HSE06 hybrid DFT predicts that a Si dangling bond (backed by two O and one Si) with B in place of the Si near the interface of SiO2 on Si0.75Ge0.25(110) strained to Si (1.4 Å into the a-SiO2 from interface 1) (remark: one site in one model; shallow levels aren't counted) has a defect charge q stable over the whole Si0.75Ge0.25 bandgap of 0.00 e. HSE06 hybrid DFT predicts that a Si dangling bond (backed by two Ge and one Si) with added Cl near the interface of HfO2/SiO2 on Si0.75Ge0.25(001) strained to Si (0.6 Å inside Si0.75Ge0.25 from its lower (001) interface with SiO2 (interface 4)) (remark: one site in one model; shallow levels aren't counted; a lower structure may be missing) has a defect charge q stable over the whole Si0.75Ge0.25 bandgap of 0.00 e.